Calculations on technetium replacing titanium (Tc(Ti)) in antiferrodistortive SrTiO3 (charge -1, spin 1, about C2h symmetry, nucleus: Tc with 6 O at 1.98 to 2.02 Å, part of the defect and with the most spin) with HSE (remark: some of the distortion may be the host's own) yield a net spin within the atom's Voronoi cell of 1.719 electrons, a net s-electron spin within the atom's projector augmented-wave sphere of 0.006 electrons, an atomic p spin population ρp (PAW sphere) of 0.005 electrons, a d-orbital spin population in the atom's PAW sphere of 1.646 electrons and a f-orbital spin population in the atom's PAW sphere of 0.001 electrons. With r²SCAN, we obtain for S replacing Ge at a full screw dislocation in Ge (No. 227) (Burgers vector 1/2⟨110⟩, line along ⟨110⟩, core structure: glide set, reconstructed with a double period, one defect per 16.1 Å of line) a nearest-neighbor distance of S at the dislocation core, charge state 0 of 2.31 Å, a Loewdin partial charge of the sulfur atom at the dislocation core, for overall defect charge 0 of -0.26 e, a distance r from the core center, most stable site, charge state 0 of 0.9 Å and a percentage excess in Voronoi volume, in the pristine core, at its preferred site in charge state 0 of 5.5 %. Calculations on an O atom (bonded to C and Ti, and to Al of the surface; O-C 1.45 Å, O-Ti 1.95 Å, O-surface Al 1.84 Å) of intact adsorbed Ti(OiPr)4 on am-Al2O3 with a surface OH concentration of 7.2 per nm² (adsorption density 0.45 nm⁻²) with PBEsol ΔSCF on r2SCAN+rVV10 geometries (remark: not checked against measurements; one small patch, and a learned potential made the glass; the surface is metastable, as it has a lower form; a bond of the surface opens) yield an O 1s CLS relative to the O bonded to C and Ti in gas-phase titanium(IV) isopropoxide, Ti(OiPr)4 of 1.02 eV. Calculations on the dissociation of adsorbed H2 into 2 adsorbed H on Al/Rh-terminated RhAl(110) precovered with N(CH3)2 at 3.0 per nm² (cell cross-section 1.01 nm^2) with optB88-vdW//rev-vdW-DF2 (remark: the same calculation in rev-vdW-DF2 missed its lab check on clean surfaces' barriers; it may split as it lands) yield an activation energy from the adsorbed reactant of 0.03 eV. Calculations on an interstitial tungsten atom (W(i)) in orthorhombic Sb2Se3 (best-case growth conditions for incorporation, μ_W = -0.88 eV with the elemental standard state as zero) with r2SCAN+rVV10 with HSE06 band edges (remark: a lower state may be missing; an unsure finite-size correction; not checked against measurements) yield a formation energy at the VBM for charge state +6 of -0.82 eV. Calculations on a pair made of silicon replacing boron and carbon replacing boron (Si(B)–C(B)) in c-BN (charge +1, spin 1/2, about Cs symmetry, nucleus: B with 4 N at 1.54 to 1.57 Å, 2.32 Å from the atom with the most spin) with r2SCAN on HSE06 geometries (remark: this charge is never the stable one) yield a ¹¹B quadrupolar coupling constant CQ of 0.32 MHz and a net spin within the atom's Voronoi cell of 0.018 electrons. With DD-r2SCAN, we obtain for a vacant titanium site (Va(Ti)) in anatase TiO2 (total magnetic moment 1 μB for q = -1 and 0 μB for q = -2, metastable configuration at q = -2) (remark: one charge is never the lowest (negative U); the host also self-traps holes; from an extrapolated curve; such barriers missed their lab check, and real ones can be far lower) a hole capture barrier Eb (classical, CCD, initial charge state q = -2) of 0.16 eV. Calculations on palladium replacing magnesium (Pd(Mg)) in MgO (No. 225) (charge +1, spin 1/2, about D4h symmetry, nucleus: Mg with 6 O at 2.07 to 2.20 Å, 4.24 Å from the atom with the most spin, mean of 4 alike) with HSE (remark: the isotropic part lacks core polarization) yield a smallest-magnitude principal value of the ²⁵Mg hyperfine tensor of -0.46 MHz, a principal value of A(²⁵Mg) with the second-largest magnitude of -0.47 MHz and a ²⁵Mg principal hyperfine coupling constant of largest magnitude of -0.79 MHz. With optB86b-vdW on r2SCAN geometries, we obtain for hafnium replacing nickel (Hf(Ni)) in NiSi (No. 62) (remark: not checked against measurements) a dissolution energy of Hf with elemental bulk Hf and Ni as reference states of 2.16 eV. With GGA-PBEsol, we obtain for adsorbed I* on the (0001) facet of Ru (No. 194) (hcp-hollow I midway across the terrace with 3 bonds to terrace Ru, line density 1 I per 8.1 Å of step, close-packed B step (triangular riser), non-reconstructed (01-19) vicinal face, A-B step alternation, 10.5 Å mean terrace width) (remark: not checked against measurements) an energy relative to the most stable terrace site of 0.06 eV. Calculations on the reaction Al* + NMe3(g) → Al(NMe3)* at a top Al atom (originally bonded to 5 F) on α-AlF3(01-12) at its fivefold site (1.92 nm² cell) with RPBE//r2SCAN+rVV10 (remark: not checked against measurements) yield a reaction energy of ligand uptake of -0.36 eV. With HSE06-D3(BJ)//r2SCAN+rVV10, we obtain for the etch step (*Si)3Si(OH) + H2O(g) + H2O(g) → (*Si)2Si(OH)2 + *SiH + H2O(g) (H2O breaking the Si-Si back bond, with a second H2O as the proton's relay) on Si(111), with one OH on each top Si atom (1.15 nm² cell) (remark: its k-points omit Γ, so the gap may be too wide; the saddle covers only a later part of the step) a theoretical thin-slab band gap including surface states at the transition state of 1.67 eV.